Calculated properties

crystal & space group & system & functional & result \\
\hline
B2 RhAl & Pm$\bar{3}$m & - & PBE & density of states within about 0.2 eV of the Fermi level 0.272 states/eV per atom \\
ZrRuN2 & R-3m & -1.5% uniaxial strain along [11-20] & PBEsol & lowest optical phonon at the zone centre (negative if imaginary) 112.2 cm⁻¹ \\
MgZn3O4 & Pm & - & PBEsol & mean electron effective mass 0.19 electron masses \\
rutile TaO$_{2}$ & - & - & r2SCAN & density of states within about 0.2 eV of the Fermi level 0.356 states/eV per atom \\